DFT results

At the TASK on r²SCAN geometries level, bulk AlAs (F-43m) in which O substitutes for 6.25% of the As (N_O = 1.4×10²¹ cm⁻³) (periodic array of neutral dopants, at the undoped r2SCAN lattice, site symmetry 3m, no spin-orbit coupling) (remark: not checked against measurements) shows an O contribution to the conduction band minimum of 0.9 % and a CB edge exchange splitting (minority spin minus majority spin) of 0.148 eV.